Computed values

Task: estimate the hybrid DFT (HSE06) result for orthorhombic CaZrO₃ (+1.6% [010] uniaxial strain).
Answer: computed smallest direct gap 5.612 eV and median energy of the optical transitions 9.881 eV

Q: What does DSH give for SrMgZnF₆ (P312)?
A: The computed smallest direct gap is 11.94 eV.

Q: What does hybrid DFT (HSE06) give for scheelite-type BaWO₄ (I4₁/a)?
A: The computed smallest direct gap is 6.380 eV.

Task: estimate the hybrid DFT (HSE06) result for Cd₃Hg₂S₃Te₂ (I-4m2).
Answer: computed smallest direct gap 0.750 eV

Q: What does r2SCAN+D3(BJ) give for Ga₅InP₄Sb₂ (Pmm2)?
A: The computed smallest direct gap is 0.695 eV.

Task: estimate the evGW0@r2SCAN result for LiCdPS₄ (I-4).
Answer: computed smallest direct gap 5.317 eV

Q: What does DD-r2SCANH give for InAlS₂Se (Cmc2₁) ((010) plane strained biaxially by +3%)?
A: The computed smallest direct gap is 2.812 eV.

Task: estimate the HSE06+D3 result for HfSe₃ (P2₁/m) (-1% [100] uniaxial strain).
Answer: computed smallest direct gap 1.351 eV, energy relative to the unstrained cell 0.892 meV/atom and uniaxial stress, positive in tension -1.154 GPa

Q: What does HSE06+D3(BJ) give for S (Pnnm) (at 4.5 GPa)?
A: The computed smallest direct gap is 2.874 eV.

Q: What does DFT-PBEsol give for RbLiSe (P4/nmm) (-1.2% [100] uniaxial strain)?
A: The computed smallest direct gap is 2.426 eV.

Task: estimate the hybrid DFT (HSE06) result for Mg₃Hg₄STe₆ (R3m).
Answer: computed smallest direct gap 0.877 eV

Q: What does WC give for RbKCuP (P2₁/m)?
A: The computed smallest direct gap is 1.106 eV.